Calculated properties

crystal	symmetry	functional	R(450 nm) [%]	R(550 nm) [%]	R(633 nm) [%]	R(650 nm) [%]
ScCuGe	P-62m	DFT (r2SCAN)	46	48	49	49
Ag4Zn5Sn	Immm, #71	DFT (r2SCAN)	57	69	77	78
Y5PtAu2	Pbam	DFT (r2SCAN)	44	51	54	54
Zn2InSn2	P4/mbm, #127	DFT (r2SCAN)	89	88	88	88
Sc4Mg2Zr	Cmmm	DFT (r2SCAN)	55	58	65	66
ordered SrCu2Sn0.5Ge1.5	P-4m2, #115	DFT (r2SCAN)	29	47	63	65
EuAgBi	P63/mmc	r2SCAN+rVV10	52	54	48	47
SrCa2	I4/mmm, #139	DFT (r2SCAN)	67	77	78	78
V4SiC2	Cmcm, #63	DFT (r2SCAN)	45	52	56	56
LaMgGaGe2	P3m1	DFT (r2SCAN)	54	47	48	48
Sr3PdIn3Sn2	P-62m, #189	DFT (r2SCAN)	50	55	61	62
KPt4Ge4	I422, #97	DFT (r2SCAN)	49	53	46	45